Calculations on PdZrSb (Pnma, orthorhombic) (r2SCAN structure, axes b < a < c) with PBEsol + Boltzmann transport with a constant mean free path (remark: not checked against measurements) yield an orbital MR (B ⊥ I, Bλ = 100 T nm, three-axis average) of 3.4 %, an orbital MR (B ⊥ I, Bλ = 1000 T nm, three-axis average) of 65 %, a three-axis-averaged longitudinal orbital magnetoresistance at Bλ = 100 T·nm of 1.8 % and a three-axis-averaged longitudinal orbital magnetoresistance at Bλ = 1000 T·nm of 31 %.
Calculations on the gas-phase ligand exchange Ru(Me-amd)2(CO)2 + Al(CH3)3 → Ru(Me-amd)(CH3)(CO)2 + Al(Me-amd)(CH3)2 (Me-amd: N,N'-dimethylacetamidinate) with transition-state theory with Eckart tunneling on r2SCAN-D4//ωB97X-D3(BJ) (remark: not checked against measurements; overstated, as the saddle lies below the reactants) yield a log₁₀ of the rate coefficient in cm³ molecule⁻¹ s⁻¹ at 100 °C in the high-pressure limit of -14.8, a log₁₀ of the rate coefficient in cm³ molecule⁻¹ s⁻¹ at 200 °C in the high-pressure limit of -15.2, a log₁₀ of the rate coefficient in cm³ molecule⁻¹ s⁻¹ at 300 °C in the high-pressure limit of -15.4 and a log₁₀ of the rate coefficient in cm³ molecule⁻¹ s⁻¹ at 400 °C in the high-pressure limit of -15.5.
Calculations on the reaction SiClI3* → SiI3* + Cl* on Co/Si-terminated CoSi(100) with RPBE//rev-vdW-DF2 yield a transition-state energy referenced to the vapor-phase reactant of -0.25 eV.
With r2SCAN, we obtain for chlorine substituted for nickel at the (110) twin boundary in MnP-structured NiSi (1.47 solute atoms per nm²) a smallest distance between an chlorine atom and any silicon atom of 2.14 Å, a smallest distance between an chlorine atom and any nickel atom of 2.28 Å, a Q_Bader of solute Cl of -0.86 e and an additional expansion perpendicular to the boundary plane vs. the clean boundary of 0.23 Å.
With r2SCAN+rVV10, we obtain for polar orthorhombic (Pca21) HfO2 with Al on 6.25% of the cation sites, Ti on 3.12% of the cation sites and compensating vacancies on 1.56% of the O sites (stress-free, one quasi-random Hf29Al2TiO63 cell, lowest unconstrained path found for polarization reversal in 32 formula units) (remark: the saddle is unconfirmed) a transition-state volume per cation of 32.93 Å3 and a calculated bandgap energy (at the transition state) of 3.61 eV.
With ωB97M-V/SMD//B3LYP-D4, we obtain for aqueous-phase rupture of the Ta–N linkage in TaO(OH)2-NHTaO(OH)2, a molecular model of surface-oxidised tantalum nitride, by H2O2 whose O–O bond stays unbroken (3 further explicit waters, etchant at 1 mol/L, a path on which the metal first binds the new group) (remark: this method missed its lab check; no saddle was found, so a constrained structure stands in for it; includes the metal's uptake of water; the metal may hold too few waters; forms with a further bridge, which can be much lower, were left out) a relative electronic energy of TS3 (Ta-N scission, separated reactants set to zero) of -128.8 kJ mol⁻¹.
With r2SCAN+rVV10//rev-vdW-DF2, we obtain for adsorbed CH2C(CH)O on Ru(10-15) (remark: the same calculation in rev-vdW-DF2 missed its lab check) a formation energy (gas-phase references: CH4, H2O, H2) of 2.22 eV.
Calculations on gaseous TiCp2 (name: bis(cyclopentadienyl)titanium) with PBE0-D3(BJ)//ωB97X-D3(BJ) (remark: not checked against measurements) yield a vertical ionization potential of 5.88 eV and a first adiabatic ionization energy of 5.75 eV.
With HSE06 on r2SCAN geometries, we obtain for an O atom (bonded to 2 In and 1 Ga; 3.77 Å from the defect) at interstitial H (charge +1; as a hydroxyl; nearest metals Ga at 2.4 Å, Zn at 2.5 Å, In at 2.7 Å, Ga at 2.8 Å and In at 3.1 Å) in amorphous form of InGaZnO4 (remark: such values missed their lab check; a learned potential made the glass; the sign means little, as η is near 1) a C_Q (e²qQ/h) of ¹⁷O of 4.20 MHz.
With scalar-relativistic PBE0, we obtain for a pair of neutral Sc and Os atoms in vacuum (lowest electronic state found, classical scattering by the repulsive part of the potential, by centre-of-mass energy) (remark: not checked against measurements) a diffusion cross section at 100 eV of 3.95 Å², a diffusion cross section at 300 eV of 2.61 Å², a diffusion cross section at 1000 eV of 1.50 Å² and a diffusion cross section at 3000 eV of 0.798 Å².
With r2SCAN+rVV10, we obtain for the reaction HfCp(NMe2)3 → Hf(C5H5)(NMe2)2* + NMe2* (HfCp(NMe2)3 = (cyclopentadienyl)tris(dimethylamido)hafnium) at a full inhibitor layer of pyridine (bound by pyridine → C5H4N* + ½ H2; 4.7 per nm²), less one molecule per cell, on bare Cu(111) surface (1.48 nm² cell) (remark: not checked against measurements; from a constrained structure, not a true saddle) an E_TS relative to the separated reactants of 2.21 eV, an activation barrier from the adsorbed state of 3.13 eV and an inhibitor-induced shift in transition-state energy (inhibited minus uninhibited surface, each at its best site) of 2.98 eV.
With r2SCAN+rVV10//rev-vdW-DF2, we obtain for *(CH3)2NNH2 → *CH3N(CH2)NH2 + *H over Rh(111) (remark: not checked against measurements; the slab's lower magnetic state isn't used) a ΔE_r (each adsorbed species calculated separately) of -0.35 eV.